First-principles data

PBEsol run on Cr1 Ra1 S2, (001)-oriented film, ~9 Å thick, indexed on the ordered crystal's axes, outermost S replaced by O finished: avg. NN distance rNN = 2.347 angstrom, thickness between the outermost atoms = 5.352 angstrom, distance from a substituted site to the nearest host atom in the film = 1.844 angstrom
optB88-vdW run on WC-type TaN, (11-20) facet, 4.4 Å thick film finished: average DOS within approximately ±0.2 eV of the Fermi level = 1.111 states/eV per atom
r²SCAN run on Ba1 Cu2 O2 [I4_1/amd], strontium-for-barium substitution (SrBa), 1-in-6 replacement finished: energy of substitution = -0.11 eV
PBEsol run on Ir4 Mo5 Ni1 [P4/mmm] finished: ΔHf = -0.24 eV/atom
r²SCAN run on LaAuSi [P-6m2], Sr substituting for La, 1 in 8 finished: lattice parameter along the a axis = 4.327 angstrom, unit cell dimension c = 4.352 angstrom, average distance from the dopant site to its 12 nearest neighbors = 3.333 angstrom, volume change per atom = 0.574 %
r²SCAN run on La2 Rh9 Sr1 [R-3m], neutral lanthanum-site vacancy (VLa), 36-atom simulation cell finished: average DOS within approximately ±0.4 eV of the Fermi level = 1.108 states/eV per atom
PBEsol run on La4Cs4SeS3Te4 [R3m] finished: polycrystalline transverse sound velocity = 1.856 km s⁻¹, elastic Debye temperature θD = 185.1 K
HISS run on PbCd7S8 [Amm2] finished: calculated largest energy gap near the Fermi level = 1.704 eV, calculated electronic gap between occupied and empty levels = 1.704 eV
r²SCAN+rVV10 run on Al1 Co2 Fe1 [Fm-3m], cadmium-for-aluminum substitution (CdAl), 1-in-8 replacement finished: energy of substitution = 2.87 eV
LDA+SOC run on In1 Sn2 [I4/mmm], (001) facet, 22.1 Å thick film (remark: doubtful: it includes the strain energy of another functional's geometry) finished: surface formation energy = 0.53 J m⁻²
WC run on Bi1 In4 [C2/m], (010) facet, 9.4 Å thick film (remark: doubtful: it includes the strain energy of another functional's geometry) finished: surface formation energy = 0.44 J m⁻²
HSEsol run on Cl3 Li1 Zn1 [C2/m], neutral native chlorine interstitial (Cl(i)), 30-atom simulation cell finished: calculated largest energy gap near the Fermi level = 3.434 eV, calculated electronic gap between occupied and empty levels = 1.893 eV, net spin magnetic moment per cell = 1 μ_B, max. atomic spin moment ms = 0.458 μ_B